Relaxed structures from a DFT study of an As vacancy near the interface of Al2O3 on In-terminated InAs(001)

They can include metastable forms and reference structures, such as a clean host or a free molecule. Learned potentials proposed many of the starting structures, and made any amorphous part.

A periodic cell (Al62As39H2In48O104, charge -1), relaxed in HSE06:
255
Lattice="12.2171 0 0 0 12.2171 0 -0.1269 -0.2775 28.9809" pbc="T T T"
In 3.3 5.489 0.021
In 2.684 0.178 0.315
In 6.323 8.8 0.528
In 8.95 6.161 0.616
In 11.955 8.997 0.561
In 6.147 3.067 0.67
In 9.335 11.774 0.665
As 1.401 4.235 1.468
As 4.461 7.36 1.661
As 1.457 10.597 1.804
As 10.758 1.362 1.904
As 4.391 1.511 1.865
As 7.442 10.631 2.01
As 7.549 4.626 2.182
As 10.609 7.447 2.154
In 3.014 9 3.248
In 0.07 5.827 3.296
In 5.91 -0.025 3.446
In 2.861 3.032 3.362
In 9.169 2.954 3.405
In 5.901 6.098 3.54
In 9.044 9.079 3.508
In 0.045 12.107 3.482
As 1.494 7.487 4.82
As 7.564 1.448 4.888
As 10.709 4.447 4.935
As 4.468 10.535 4.886
As 10.629 10.627 4.946
As 1.492 1.465 4.993
As 4.394 4.492 4.961
As 7.496 7.585 5.016
In 6.029 2.981 6.423
In 9.098 6.002 6.422
In 12.165 9.024 6.39
In 9.085 -0.06 6.476
In 12.138 2.931 6.548
In 2.929 6.045 6.512
In 6.005 9.119 6.541
In 3.029 12.109 6.464
As 10.585 7.575 7.938
As 1.476 10.567 7.922
As 4.583 1.412 7.977
As 10.562 1.453 8.046
As 1.436 4.495 8.036
As 7.536 4.507 7.951
As 4.484 7.554 8.024
As 7.554 10.656 8.022
In 3.04 2.944 9.494
In 6.009 6.002 9.543
In 12.037 6.013 9.498
In 3.002 9.126 9.544
In 9.076 9.104 9.538
In -0.039 12.095 9.456
In 6.116 -0.017 9.631
In 8.997 3.005 9.577
As 1.381 1.532 10.948
As 1.422 7.526 10.928
As 7.492 7.588 11.033
As 10.646 10.643 11.023
As 4.587 4.375 11.087
As 10.471 4.6 11.067
As 4.518 10.678 11.088
As 7.651 1.438 11.236
In 2.858 5.885 12.392
In 2.884 0.037 12.456
In 9.865 0.508 12.544
In 11.665 2.707 12.529
In 12.127 9.014 12.467
In 5.978 9.073 12.628
In 8.819 5.97 12.656
In 6.165 2.97 12.837
H 7.099 9.84 13.792
As 1.193 4.41 13.886
As 4.253 7.518 13.882
As 1.454 10.604 13.946
As 10.5 7.58 13.995
As 4.292 1.501 14.152
As 7.608 4.451 14.477
As 9.577 0.132 15.121
In 9.438 9.762 15.062
In 5.7 6.007 15.449
In 3.01 3.395 15.459
In -0.065 6.066 15.474
In 2.924 9.155 15.521
In 12.015 11.569 15.694
In 10.334 3.031 15.784
In 5.408 -0.074 15.937
O 7.029 1.105 15.935
O 4.754 10.138 16.058
O 11.315 9.644 16.304
O 3.96 5.028 16.43
O 6.627 7.728 16.559
O 10.892 5.066 16.779
O 1.419 6.755 16.914
O 3.957 7.656 17.149
Al 5.29 8.78 17.075
O 8.48 9.776 17.207
O 1.078 0.07 17.295
O 2.358 2.606 17.311
O 8.904 2.584 17.375
Al 3.068 6.128 17.539
O 9.679 7.634 17.479
O 1.815 9.605 17.502
Al 7.297 1.331 17.638
Al 7.966 8.11 17.613
O 11.439 2.029 17.76
Al 9.774 5.903 17.787
Al 10.704 9.108 17.811
Al 0.903 1.708 17.923
O 8.165 5.282 17.919
O 5.947 0.137 18.064
Al 1.297 8.066 18.1
Al 1.842 11.134 18.389
O 8.649 0.432 18.455
Al 8.2 3.689 18.54
O 5.765 9.617 18.528
Al 8.711 10.94 18.503
Al 9.954 1.726 18.703
O 6.723 2.737 18.696
O 10.46 10.614 18.769
Al 2.941 3.121 18.92
O 2.626 4.861 18.919
O 11.952 8.365 18.889
O 3.424 11.449 18.887
Al 5.096 11.198 19.013
O 2.421 7.334 19.254
O 7.494 7.683 19.252
O 5.509 5.089 19.44
O 10.098 5.93 19.514
O 1.592 2.129 19.583
O 9.235 3.027 19.848
Al 6.37 6.464 19.892
O 8.053 10.163 19.901
O 0.791 11.488 19.895
Al 5.803 3.488 20.006
O 4.226 2.606 20.051
Al 11.201 11.464 20.129
O 10.648 0.907 20.245
Al 6.557 9.13 20.158
O 0.264 6.129 20.347
O 5.263 7.802 20.324
Al 1.972 5.662 20.397
O 11.568 3.353 20.527
Al 11.166 4.998 20.55
Al 11.613 7.748 20.536
Al 3.554 7.894 20.487
O 5.53 10.713 20.753
Al 9.101 6.552 20.896
O 9.872 8.121 20.965
Al 0.877 2.782 21.055
O 7.479 6.043 21.224
O 2.965 9.39 21.204
Al 1.538 -0.087 21.418
Al 10.115 2.361 21.353
Al 8.917 9.701 21.401
O 6.697 3.542 21.544
O 3.112 6.498 21.464
O 10.59 10.514 21.498
O 3.296 0.052 21.595
O 5.929 1.045 21.635
Al 4.236 1.611 21.6
O 1.745 4.22 21.585
O 10.142 5.466 21.888
O 0.262 8.259 21.92
O 7.348 8.778 21.898
Al 4.073 10.609 21.927
O 0.837 1.377 22.108
Al 6.594 11.708 22.23
O 8.777 1.629 22.306
O 8.266 11.129 22.321
Al 1.625 9.298 22.441
O 0.835 10.905 22.452
Al 7.083 2.142 22.58
Al 7.079 5.094 22.685
O 3.839 2.664 22.891
Al 4.044 6.383 22.934
O 10.971 2.944 22.955
O 5.282 5.128 22.977
O 4.832 7.891 23.147
Al 11.408 10.737 23.071
O 5.363 10.904 23.157
Al 6.539 8.125 23.348
Al 8.978 0.162 23.424
Al 1.548 4.59 23.378
O 0.152 5.597 23.434
O 10.846 0.185 23.479
O 8.447 4.293 23.502
Al 10.475 4.92 23.602
O 3.017 10.387 23.571
Al 12.069 1.678 23.65
O 7.166 0.551 23.765
Al 0.017 7.422 23.807
O 1.764 8.228 23.783
Al 4.787 3.685 23.893
O 7.237 6.587 23.915
O 2.896 5.589 24.057
O 6.344 2.81 24.153
O 11.465 9.357 24.151
O 1.107 3.129 24.263
O 10.476 6.704 24.279
Al 4.265 11.295 24.428
O 6.571 9.037 24.944
O 8.925 11.309 24.938
O 4.484 0.666 25.029
Al 2.599 9.188 25.028
Al 8.327 3.606 25.113
O 0.578 0.913 25.243
Al 6.493 1.254 25.31
O 10.057 4.147 25.334
O 4.48 4.403 25.529
Al 7.482 10.431 25.515
Al 7.237 6.351 25.697
O 0.416 7.569 25.669
Al 3.592 5.998 25.751
O 3.485 7.816 25.758
O 4.208 10.156 25.762
O 8.178 1.991 25.885
Al 1.321 2.454 25.872
Al 11.944 9.266 25.878
Al 10.368 6.852 26.002
O 1.395 10.184 25.962
O 7.222 4.594 26.141
Al 5.138 8.446 26.088
O 6.443 11.699 26.191
O 5.612 6.748 26.281
O 11.35 10.911 26.43
Al 0.64 11.787 26.416
O 8.652 7.057 26.454
Al 4.107 1.327 26.622
Al 9.667 11.167 26.557
O 5.645 2.177 26.692
O 2.751 2.282 26.75
Al 5.647 3.954 26.755
Al 10.926 4.035 26.848
O 10.66 8.401 26.847
O 8.404 9.943 26.922
O 0.222 3.164 27.02
O 11.429 5.721 26.994
O 2.386 5.71 27.059
Al 0.797 6.618 27.116
Al 5.123 10.932 27.101
Al 8.718 1.802 27.61
O 9.422 0.188 27.727
Al 9.084 8.549 27.74
O 5.524 9.327 27.669
O 4.064 -0.083 27.752
O 10.101 2.869 27.891
O 0.938 0.35 28
H 9.252 5.075 28.156
O 5.016 4.255 28.376
O 0.916 7.584 28.516
O 7.532 1.765 28.833
In 11.983 2.09 28.823
O 7.992 7.72 28.903
O 10.044 9.696 28.937

A periodic cell (Al62As39H2In48O104, charge -1), relaxed in HSE06:
255
Lattice="12.2171 0 0 0 12.2171 0 -0.1269 -0.2775 28.9809" pbc="T T T"
In 3.311 5.491 0.026
In 2.685 0.182 0.33
In 6.365 8.782 0.494
In 6.153 3.057 0.637
In 8.992 6.18 0.621
In 11.956 9.014 0.581
In 9.331 11.781 0.629
As 1.405 4.238 1.458
As 4.491 7.369 1.649
As 1.476 10.597 1.813
As 10.762 1.371 1.873
As 4.408 1.517 1.867
As 7.466 10.622 1.998
As 7.565 4.626 2.148
As 10.627 7.465 2.186
In 3.055 9.008 3.248
In 0.107 5.842 3.3
In 5.954 -0.013 3.435
In 9.193 2.979 3.39
In 2.883 3.051 3.357
In 5.936 6.104 3.525
In 9.063 9.105 3.527
In 0.066 12.132 3.467
As 1.539 7.498 4.829
As 7.605 1.468 4.886
As 10.74 4.458 4.933
As 4.514 10.546 4.88
As 10.661 10.656 4.949
As 1.522 1.476 4.987
As 4.427 4.51 4.958
As 7.522 7.59 5.022
In 6.075 3.013 6.42
In 9.141 6.021 6.43
In -0.015 9.046 6.384
In 9.133 -0.024 6.49
In 12.175 2.945 6.546
In 2.983 6.065 6.529
In 6.04 9.132 6.549
In 3.081 12.127 6.45
As 10.625 7.604 7.94
As 1.532 10.586 7.908
As 4.648 1.422 7.968
As 1.487 4.498 8.033
As 7.578 4.532 7.971
As 7.596 10.679 8.023
As 10.614 1.479 8.073
As 4.535 7.577 8.06
In 3.111 2.951 9.48
In 12.092 6.031 9.482
In 9.127 9.154 9.547
In 0.037 12.109 9.454
In 6.191 0.019 9.645
In 9.045 3.038 9.607
In 6.086 6.05 9.589
In 3.026 9.148 9.563
As 1.453 7.538 10.931
As 1.47 1.54 10.955
As 10.749 10.641 11.022
As 4.631 4.399 11.084
As 10.489 4.682 11.065
As 7.613 7.617 11.103
As 4.549 10.746 11.1
As 7.731 1.445 11.288
In 11.756 2.804 12.444
In 2.865 5.877 12.389
In 2.928 0.073 12.546
In 10.054 0.542 12.49
In 12.082 8.908 12.523
In 5.912 9.011 12.549
In 6.261 3.073 12.813
In 9.035 6.115 12.828
As 1.15 4.485 13.902
As 4.314 7.455 13.894
As 1.577 10.455 13.893
H 7.029 10.02 14.005
As 4.325 1.63 14.201
As 10.43 7.859 14.239
As 7.662 4.507 14.511
As 10.124 0.266 15.116
In 8.149 10.921 15.213
In 12.076 6.212 15.439
In 2.948 3.49 15.467
In 5.711 6.005 15.556
In 2.958 9.024 15.557
In 10.366 3.146 15.762
In -0.035 11.099 15.763
O 7.109 0.452 15.936
In 5.085 -0.012 16.06
O 4.729 10.153 16.057
O 3.915 5.076 16.462
O 6.604 7.805 16.531
O 12 9.201 16.701
O 1.435 6.874 16.803
O 10.915 5.187 16.855
O 4.006 7.649 17.14
Al 5.272 8.836 17.115
O 8.804 2.491 17.249
O 8.24 9.931 17.167
O 1.064 0.005 17.3
O 2.317 2.583 17.263
Al 7.289 1.247 17.573
Al 2.994 6.204 17.568
O 9.623 7.739 17.572
Al 7.92 8.214 17.585
O 2.131 9.645 17.648
O 11.397 2.045 17.69
Al 0.857 1.67 17.843
O 8.156 5.261 17.817
Al 9.728 5.969 17.825
Al 1.143 8.237 17.936
Al 10.799 9.032 17.906
O 5.811 0.274 18.071
Al 8.153 3.659 18.412
O 8.596 0.408 18.472
Al 8.692 10.927 18.533
Al 1.901 11.177 18.45
Al 9.918 1.699 18.622
O 6.657 2.737 18.552
O 5.691 9.711 18.563
O 10.443 10.6 18.686
Al 2.865 3.119 18.886
O 2.532 4.858 18.872
O 3.417 11.668 19
O 11.964 8.387 19.081
Al 5.068 11.301 19.081
O 2.325 7.328 19.159
O 7.392 7.723 19.193
O 5.482 5.113 19.347
O 1.518 2.101 19.508
O 9.969 5.924 19.572
O 9.19 2.999 19.728
Al 5.743 3.49 19.89
Al 6.311 6.49 19.861
O 8.066 10.113 19.908
O 0.78 11.468 19.905
O 4.159 2.632 20.024
Al 11.197 11.44 20.09
O 10.633 0.882 20.162
Al 6.508 9.149 20.167
Al 1.893 5.685 20.337
O 5.19 7.824 20.31
O 0.169 6.112 20.413
Al 3.462 7.921 20.39
O 11.49 3.336 20.484
Al 11.074 4.977 20.539
Al 11.612 7.75 20.67
O 5.543 10.774 20.777
Al 0.809 2.751 20.966
Al 9.063 6.525 21.013
O 9.861 8.079 21.106
O 7.412 6.062 21.215
O 2.966 9.42 21.195
Al 10.07 2.333 21.27
Al 1.538 -0.093 21.416
O 6.591 3.564 21.434
O 3.037 6.533 21.415
Al 8.883 9.685 21.439
O 1.693 4.186 21.469
O 10.582 10.498 21.472
Al 4.185 1.699 21.639
O 3.282 0.093 21.663
O 5.87 1.131 21.71
O 7.319 8.754 21.896
Al 4.083 10.649 21.928
O 10.07 5.354 21.954
O 0.311 8.23 22.026
O 0.795 1.372 22.052
O 8.755 1.59 22.2
O 8.229 11.126 22.325
Al 6.581 11.818 22.279
Al 1.686 9.318 22.505
O 0.843 10.901 22.458
Al 7.112 2.308 22.63
Al 6.958 5.052 22.624
O 3.605 2.796 22.864
O 10.973 2.953 22.934
O 5.199 5.134 22.944
Al 3.987 6.415 22.885
Al 11.412 10.734 23.054
O 4.836 7.87 23.174
O 5.361 10.948 23.176
Al 1.629 4.447 23.266
Al 8.973 0.177 23.387
O 10.841 0.19 23.441
O 8.057 3.895 23.417
O 0.269 5.535 23.397
Al 6.545 8.079 23.355
Al 12.064 1.657 23.611
Al 10.763 4.894 23.576
O 3.017 10.356 23.574
O 7.207 0.613 23.775
Al 0.129 7.394 23.799
O 1.864 8.181 23.807
Al 4.639 3.73 23.894
O 7.268 6.513 23.896
O 2.871 5.528 24.001
O 6.027 2.692 24.149
O 1.069 3.083 24.234
O 10.614 6.687 24.23
O 11.509 9.382 24.161
Al 4.245 11.273 24.442
O 6.602 9.027 24.924
O 8.942 11.314 24.909
O 4.403 0.631 25.072
Al 8.325 3.59 25.106
Al 2.665 9.14 25.076
O 0.596 0.868 25.213
O 10.029 4.188 25.211
Al 6.409 1.273 25.28
Al 7.493 10.44 25.485
O 4.454 4.49 25.552
Al 3.41 5.943 25.708
Al 7.303 6.346 25.705
O 0.469 7.558 25.672
Al 1.298 2.418 25.844
O 3.562 7.734 25.784
O 4.213 10.105 25.763
O 8.12 2 25.868
Al 10.43 6.874 25.945
Al 11.987 9.27 25.873
O 1.438 10.154 25.983
O 7.236 4.579 26.12
Al 5.215 8.408 26.13
O 6.424 11.694 26.153
O 8.738 7.052 26.402
O 11.379 10.908 26.429
Al 0.673 11.768 26.411
O 5.823 6.82 26.451
Al 9.692 11.168 26.521
Al 4.07 1.341 26.646
O 5.605 2.192 26.716
O 2.729 2.327 26.734
Al 5.638 3.983 26.738
Al 10.881 4.029 26.773
O 10.716 8.399 26.833
O 11.421 5.697 26.935
O 8.432 9.938 26.885
O 0.157 3.124 26.952
O 2.303 5.666 27.065
Al 0.758 6.604 27.145
Al 5.113 10.941 27.087
Al 8.677 1.784 27.576
O 9.432 0.192 27.689
Al 9.126 8.549 27.703
O 5.542 9.364 27.686
O 4.045 -0.086 27.756
O 10.036 2.886 27.811
O 0.958 0.359 27.984
H 9.325 5.098 28.171
O 5.017 4.263 28.374
O 0.887 7.554 28.548
O 7.529 1.707 28.836
In 11.951 2.09 28.774
O 8.044 7.724 28.873
O 10.067 9.707 28.909

A periodic cell (Al62As39H2In48O104, charge -2, net moment 1 μB), relaxed in HSE06:
255
Lattice="12.2171 0 0 0 12.2171 0 -0.1269 -0.2775 28.9809" pbc="T T T"
In 3.302 5.493 0.014
In 2.689 0.181 0.308
In 6.309 8.802 0.51
In 11.948 9.007 0.529
In 8.939 6.165 0.598
In 6.152 3.057 0.651
In 9.309 11.792 0.654
As 1.392 4.243 1.452
As 4.444 7.369 1.65
As 1.44 10.605 1.789
As 10.737 1.372 1.895
As 4.386 1.518 1.852
As 7.415 10.641 1.99
As 10.606 7.451 2.124
As 7.534 4.63 2.167
In 2.985 9.003 3.233
In 2.843 3.037 3.34
In 0.053 5.828 3.278
In 5.883 -0.028 3.44
In 9.144 2.955 3.395
In 5.881 6.098 3.52
In 9.028 9.084 3.462
In 0.008 12.102 3.462
As 1.469 7.486 4.809
As 7.532 1.449 4.88
As 4.367 4.498 4.939
As 10.677 4.462 4.915
As 4.425 10.543 4.876
As 10.596 10.615 4.928
As 1.454 1.473 4.952
As 7.479 7.6 4.973
In 5.976 2.971 6.411
In 9.071 6.03 6.398
In 12.115 9.001 6.382
In 2.955 12.112 6.441
In 12.112 2.942 6.51
In 2.912 6.05 6.501
In 5.986 9.122 6.501
In 9.044 12.14 6.458
As 7.499 4.524 7.894
As 1.406 10.563 7.901
As 4.465 1.442 7.951
As 10.552 1.439 7.991
As 1.381 4.52 8.008
As 4.487 7.553 7.992
As 10.549 7.565 7.96
As 7.503 10.652 8.01
In 2.929 2.977 9.508
In 9.004 3.031 9.468
In 5.996 5.995 9.535
In 12.006 5.997 9.539
In 2.969 9.117 9.48
In 12.119 12.088 9.466
In 5.972 -0.038 9.556
In 9.027 9.109 9.55
As 1.417 7.558 10.902
As 1.335 1.481 10.982
As 7.463 1.565 11.006
As 7.518 7.522 11.046
As 10.539 10.701 11.044
As 4.467 4.453 11.06
As 10.49 4.473 11.069
As 4.411 10.672 11.059
In -0.055 9.115 12.411
In 2.81 5.958 12.484
In 5.95 9.061 12.526
In 2.887 0.074 12.56
In 9.196 0.311 12.574
In 11.671 2.588 12.632
In 6.055 3.039 12.718
In 8.955 5.949 12.682
As 7.58 10.707 13.819
As 1.297 4.266 13.914
As 10.821 7.451 13.864
As 4.243 7.589 13.973
As 1.197 10.838 14.001
As 4.51 1.379 14.208
As 7.59 4.399 14.373
In 9.254 9.165 15.1
In 2.82 9.394 15.433
In 9.408 1.399 15.484
In 3.142 3.24 15.463
In 0.041 5.899 15.505
In 5.775 5.987 15.486
H 8.252 7.756 15.617
In 5.944 11.76 15.656
In 11.723 11.836 15.913
O 7.397 1.045 15.98
O 11.024 9.828 16.246
O 4.672 10.064 16.16
O 4.033 4.959 16.379
O 6.364 7.551 16.811
O 11.049 5.179 16.895
O 1.461 6.658 16.952
O 1.212 0.065 17.246
Al 5.098 8.692 17.218
O 8.27 9.825 17.223
O 9.052 2.489 17.305
O 2.441 2.618 17.358
O 3.776 7.603 17.426
O 1.786 9.604 17.446
Al 3.082 5.988 17.468
Al 7.923 8.082 17.497
O 9.707 7.723 17.599
Al 7.317 1.262 17.732
O 8.237 5.262 17.741
Al 9.832 5.962 17.754
Al 10.779 9.124 17.819
O 6.01 0.053 17.918
O 11.551 1.788 17.88
Al 1.019 1.666 17.97
Al 1.434 8.022 18.09
Al 8.327 3.678 18.377
Al 1.873 11.117 18.369
O 8.696 0.396 18.491
Al 8.698 10.89 18.517
O 6.817 2.739 18.64
O 5.693 9.586 18.588
Al 10.034 1.7 18.721
O 12.038 8.385 18.847
O 10.463 10.602 18.782
O 2.674 4.904 18.946
O 3.432 11.432 18.943
Al 3.005 3.163 18.961
Al 5.111 11.203 18.955
O 7.521 7.692 19.23
O 5.593 5.078 19.39
O 10.022 5.884 19.504
O 2.269 7.415 19.494
O 1.681 2.148 19.635
O 9.274 3.024 19.781
Al 6.394 6.482 19.866
O 8.056 10.174 19.942
O 0.8 11.514 19.869
O 4.321 2.628 20.038
Al 5.911 3.498 19.976
Al 6.581 9.121 20.15
Al 11.21 11.472 20.134
O 10.639 0.895 20.317
Al 1.96 5.744 20.41
O 0.219 6.115 20.36
O 5.288 7.792 20.38
O 11.582 3.351 20.537
Al 11.122 4.987 20.516
Al 11.676 7.775 20.508
Al 3.575 7.9 20.544
O 5.573 10.783 20.741
Al 9.105 6.579 20.873
O 9.922 8.128 20.953
Al 0.902 2.817 21.066
O 7.484 6.071 21.227
O 3.025 9.417 21.247
Al 10.131 2.369 21.348
Al 1.553 -0.047 21.39
Al 8.945 9.697 21.411
O 6.746 3.553 21.544
O 3.169 6.476 21.503
O 10.612 10.516 21.506
O 3.313 0.103 21.593
O 5.964 1.071 21.642
Al 4.275 1.649 21.592
O 1.758 4.259 21.592
O 10.128 5.46 21.884
O 0.3 8.276 21.924
O 7.376 8.782 21.914
Al 4.104 10.677 21.889
O 0.852 1.404 22.113
Al 6.619 11.712 22.199
O 8.796 1.648 22.312
O 8.291 11.135 22.337
Al 1.661 9.332 22.45
O 0.856 10.935 22.427
Al 7.109 2.158 22.596
Al 7.115 5.108 22.677
O 3.862 2.687 22.889
O 10.982 2.966 22.969
O 5.328 5.13 23.002
Al 4.092 6.38 22.96
Al 11.436 10.76 23.064
O 5.375 10.934 23.144
O 4.861 7.887 23.231
Al 8.999 0.177 23.422
Al 1.568 4.618 23.378
O 0.171 5.621 23.447
Al 6.573 8.13 23.358
O 10.868 0.202 23.487
O 8.456 4.291 23.515
Al 12.084 1.698 23.646
Al 10.495 4.936 23.588
O 3.015 10.431 23.587
O 7.191 0.565 23.775
Al 0.034 7.448 23.79
O 1.778 8.262 23.799
Al 4.809 3.695 23.904
O 7.28 6.599 23.925
O 2.92 5.605 24.076
O 6.354 2.813 24.172
O 11.489 9.387 24.154
O 1.13 3.154 24.268
O 10.488 6.727 24.273
Al 4.279 11.322 24.415
O 6.604 9.058 24.948
O 8.95 11.331 24.945
O 4.51 0.685 25.04
Al 2.625 9.218 25.032
Al 8.347 3.622 25.126
O 0.597 0.932 25.247
Al 6.51 1.266 25.314
O 10.073 4.17 25.342
O 4.493 4.415 25.542
Al 7.504 10.457 25.509
Al 7.262 6.365 25.7
O 0.411 7.579 25.67
O 4.237 10.175 25.748
Al 3.608 6.019 25.756
O 3.491 7.839 25.788
O 8.193 2.011 25.901
Al 1.338 2.474 25.871
Al 11.965 9.284 25.878
Al 10.401 6.876 25.997
O 1.416 10.2 25.98
Al 5.157 8.461 26.064
O 7.241 4.609 26.157
O 6.467 11.719 26.203
O 5.634 6.766 26.275
O 11.371 10.925 26.441
Al 0.657 11.804 26.415
O 8.679 7.074 26.461
Al 4.124 1.341 26.629
Al 9.687 11.18 26.558
O 5.663 2.19 26.715
O 2.763 2.29 26.761
Al 5.664 3.969 26.759
Al 10.942 4.052 26.851
O 10.679 8.425 26.861
O 8.418 9.961 26.922
O 0.235 3.176 27.022
O 11.441 5.738 27.008
O 2.396 5.719 27.06
Al 0.812 6.632 27.114
Al 5.141 10.944 27.092
Al 8.735 1.814 27.616
O 9.447 0.204 27.726
Al 9.085 8.558 27.733
O 5.534 9.338 27.659
O 4.076 -0.077 27.752
O 10.113 2.888 27.899
O 0.944 0.365 28.005
H 9.234 5.071 28.144
O 5.027 4.267 28.38
O 0.934 7.594 28.518
In 11.988 2.098 28.82
O 7.558 1.751 28.852
O 7.984 7.729 28.896
O 10.028 9.707 28.949
